We ran PBE0-D3(BJ) on the gas-phase reaction CuCl(CNMe) → CuCl + CNMe (CNMe: methyl isocyanide) (remark: this method missed its lab check) and found that its bond dissociation enthalpy at 298 K is 221.0 kJ/mol and its reaction entropy at 298 K and 1 bar is 148 J/(mol K). When the gas-phase reaction Zn(acac)2(SMe2) → Zn(acac)2 + Me2S (acac: acetylacetonato) is calculated with ωB97M(2)//PBE0-D3(BJ) (remark: not checked against measurements), the bond dissociation enthalpy at 298 K is 24.7 kJ/mol.